When Pd₂Si₂TiW (P2₁/m, no. 11) is calculated with r²SCAN, the reflectivity at 589 nm is 52.39 %, the refractive index n (λ = 589 nm) is 3.355, the extinction coefficient k at 589 nm is 3.037, the refractive index n (λ = 193 nm) is 1.881 and the extinction coefficient k at 193 nm is 2.132.

When BiCsHIn (P3m1, no. 156) (under biaxial strain of +2% in the (0001) plane) is calculated with MS-PBEl, the reflectivity at 589 nm is 36.47 %, the refractive index n (λ = 589 nm) is 3.475, the extinction coefficient k at 589 nm is 1.362, the refractive index n (λ = 193 nm) is 0.617 and the extinction coefficient k at 193 nm is 1.367.

When GaIn₃P₂Sb₂ (Pm, no. 6) is calculated with r²SCAN+rVV10, the reflectivity at 589 nm is 37.80 %, the refractive index n (λ = 589 nm) is 4.071, the extinction coefficient k at 589 nm is 0.684, the refractive index n (λ = 193 nm) is 1.040 and the extinction coefficient k at 193 nm is 2.374.

We ran GGA-PBEsol on AlGaNi₃V (Pmm2, no. 25) (cell parameters taken from TaNi₃AlGa) and found that its reflectivity at 589 nm is 50.84 %, its refractive index n (λ = 589 nm) is 3.228, its extinction coefficient k at 589 nm is 2.896, its refractive index n (λ = 193 nm) is 1.374 and its extinction coefficient k at 193 nm is 2.538.

When Cr3Ge (Pm-3n) is calculated with AM05, the reflectivity at 589 nm is 67.52 %, the refractive index n (λ = 589 nm) is 4.057, the extinction coefficient k at 589 nm is 4.938, the refractive index n (λ = 193 nm) is 1.893 and the extinction coefficient k at 193 nm is 2.189.

When Al₃In₃PSb₅ (Pmm2, no. 25) is calculated with MS-PBEl, the reflectivity at 589 nm is 70.83 %, the refractive index n (λ = 589 nm) is 3.404 and the extinction coefficient k at 193 nm is 2.395.

When AlGa₄InN₆ (P3, no. 143) ([0001] axis strained uniaxially by -0.5%) is calculated with HSE, the reflectivity at 589 nm is 15.34 %, the refractive index n (λ = 589 nm) is 2.288, the extinction coefficient k at 589 nm is 0.000, the refractive index n (λ = 193 nm) is 2.759 and the extinction coefficient k at 193 nm is 0.783.

When AlBGa₄N₈Y₂ (Amm2, no. 38) is calculated with HSE06+BSE, the reflectivity at 589 nm is 20.86 % and the refractive index n (λ = 589 nm) is 2.681.

When Ge₂W (Fddd, no. 70) (cell parameters taken from TiGe₂) is calculated with GGA-PBEsol, the reflectivity at 589 nm is 57.64 %, the refractive index n (λ = 589 nm) is 3.750, the extinction coefficient k at 589 nm is 3.585, the refractive index n (λ = 193 nm) is 1.742 and the extinction coefficient k at 193 nm is 3.572.

When 2H-Te₂W ([112̄0] axis strained uniaxially by +1.5%) is calculated with HLE17, the reflectivity at 589 nm is 44.31 %, the refractive index n (λ = 589 nm) is 4.370, the extinction coefficient k at 589 nm is 1.597, the refractive index n (λ = 193 nm) is 1.454 and the extinction coefficient k at 193 nm is 1.745.

We ran GGA-PBEsol on PtTa (Pm3̄m, no. 221) and found that its reflectivity at 589 nm is 82.14 %, its refractive index n (λ = 589 nm) is 0.663 and its extinction coefficient k at 589 nm is 3.475.

We ran GGA-PBEsol on AlNi₆Ti (Pmm2, no. 25) (cell parameters taken from TiCu₆Al) and found that its reflectivity at 589 nm is 63.12 %, its refractive index n (λ = 589 nm) is 3.192, its extinction coefficient k at 589 nm is 4.129, its refractive index n (λ = 193 nm) is 1.157 and its extinction coefficient k at 193 nm is 2.030.

When Nb (Im-3m) is calculated with rev-vdW-DF2, the reflectivity at 589 nm is 56.12 %, the refractive index n (λ = 589 nm) is 3.280, the extinction coefficient k at 589 nm is 3.403, the refractive index n (λ = 193 nm) is 0.699 and the extinction coefficient k at 193 nm is 2.750. In experiments on Nb (Im-3m), the refractive index is 2.83 (at 632.8 nm).

We ran HSE06+BSE on AlB₅N₄P₂ (R3, no. 146) and found that its reflectivity at 589 nm is 21.14 % and its refractive index n (λ = 589 nm) is 2.702.

When CrB-type NbB (Cmcm) is calculated with r²SCAN-L, the reflectivity at 589 nm is 52.22 %, the refractive index n (λ = 589 nm) is 3.167, the extinction coefficient k at 589 nm is 3.025, the refractive index n (λ = 193 nm) is 1.943 and the extinction coefficient k at 193 nm is 2.464.

We ran r²SCAN on In3Al2N3As2 (Cm) and found that its reflectivity at 589 nm is 26.88 %, its refractive index n (λ = 589 nm) is 3.122, its extinction coefficient k at 589 nm is 0.295, its refractive index n (λ = 193 nm) is 2.114 and its extinction coefficient k at 193 nm is 2.060.

When PdGa (Pnma) is calculated with GGA-PBEsol, the reflectivity at 589 nm is 52.62 %, the refractive index n (λ = 589 nm) is 2.181, the extinction coefficient k at 589 nm is 2.880, the refractive index n (λ = 193 nm) is 1.563 and the extinction coefficient k at 193 nm is 2.094.

When Li₉NSe₃ (Pm3̄m, no. 221) is calculated with HSE06+BSE, the reflectivity at 589 nm is 17.36 % and the refractive index n (λ = 589 nm) is 2.428.

When B₄Co₃Fe₄Pt (Amm2, no. 38) is calculated with MS1, the reflectivity at 589 nm is 55.28 %, the refractive index n (λ = 589 nm) is 3.549, the extinction coefficient k at 589 nm is 3.325, the refractive index n (λ = 193 nm) is 1.768 and the extinction coefficient k at 193 nm is 1.967.

When NiRu₇ (P6̄m2, no. 187) ((101̄0) plane strained biaxially by -1.5%, remaining dimensions unchanged) is calculated with r²SCAN, the reflectivity at 589 nm is 68.87 %, the refractive index n (λ = 589 nm) is 4.941, the extinction coefficient k at 589 nm is 5.310, the refractive index n (λ = 193 nm) is 0.800 and the extinction coefficient k at 193 nm is 2.733.

When Al₂GaPd₃Zr₃ (Amm2, no. 38) (Amm2 ordering, 33% unlike pairs) is calculated with r²SCAN, the reflectivity at 589 nm is 58.13 %, the refractive index n (λ = 589 nm) is 3.711, the extinction coefficient k at 589 nm is 3.641, the refractive index n (λ = 193 nm) is 1.362 and the extinction coefficient k at 193 nm is 2.038.

When I₂Yb (Pnnm, no. 58) (+1.8% [001]/[100] shear strain) is calculated with HSE06+BSE, the reflectivity at 589 nm is 14.23 % and the refractive index n (λ = 589 nm) is 2.212.

When Al₂MgO₄ spinel ([111] axis strained uniaxially by +0.75%) is calculated with GGA-PBEsol, the reflectivity at 589 nm is 7.977 %, the refractive index n (λ = 589 nm) is 1.787, the extinction coefficient k at 589 nm is 0.000, the refractive index n (λ = 193 nm) is 2.035 and the extinction coefficient k at 193 nm is 0.212. In the lab, unstrained Al2MgO4 (spinel, Fd-3m) shows a refractive index of 1.719 (at 589 nm, natural mineral).

We ran GGA-PBEsol on AlCuW (I4mm, no. 107) and found that its reflectivity at 589 nm is 57.79 %, its extinction coefficient k at 589 nm is 3.550 and its refractive index n (λ = 193 nm) is 1.473.

When C₃HfNTa₄ (Cm, no. 8) is calculated with GGA-PBEsol, the reflectivity at 589 nm is 58.80 %, the refractive index n (λ = 589 nm) is 3.240 and the refractive index n (λ = 193 nm) is 2.205.

When GaNOZn (Pca2₁, no. 29) is calculated with GGA-PBEsol (remark: doubtful), the reflectivity at 589 nm is 16.27 % and the extinction coefficient k at 589 nm is 0.257.

When HgSnSeTe (P63mc) (at 4.5 GPa) is calculated with r²SCAN+rVV10, the reflectivity at 589 nm is 39.73 %, the refractive index n (λ = 589 nm) is 3.748, the extinction coefficient k at 589 nm is 1.527, the refractive index n (λ = 193 nm) is 1.446 and the extinction coefficient k at 193 nm is 2.266.

When LaPd₂RhSi₃Y₂ (Amm2, no. 38) is calculated with r²SCAN, the reflectivity at 589 nm is 47.45 %, the refractive index n (λ = 589 nm) is 3.479, the extinction coefficient k at 589 nm is 2.533, the refractive index n (λ = 193 nm) is 1.697 and the extinction coefficient k at 193 nm is 2.160.

When CuGa₂Te₄ (P4̄2m, no. 111) is calculated with r²SCAN, the reflectivity at 589 nm is 25.29 %, the refractive index n (λ = 589 nm) is 2.954, the refractive index n (λ = 193 nm) is 1.715 and the extinction coefficient k at 193 nm is 2.077.

We ran r²SCAN on RhSSi (P2₁/c, no. 14) and found that its reflectivity at 589 nm is 40.18 %, its refractive index n (λ = 589 nm) is 3.845, its extinction coefficient k at 589 nm is 1.496, its refractive index n (λ = 193 nm) is 1.808 and its extinction coefficient k at 193 nm is 1.952.

We ran r²SCAN on Ni₃Ti (Fm3̄m, no. 225) and found that its reflectivity at 589 nm is 53.41 % and its refractive index n (λ = 193 nm) is 0.640.

We ran GGA-PBEsol on Au₅NaZn (I4̄m2, no. 119) and found that its reflectivity at 589 nm is 69.33 %, its refractive index n (λ = 589 nm) is 2.243, its extinction coefficient k at 589 nm is 4.328, its refractive index n (λ = 193 nm) is 0.929 and its extinction coefficient k at 193 nm is 1.424.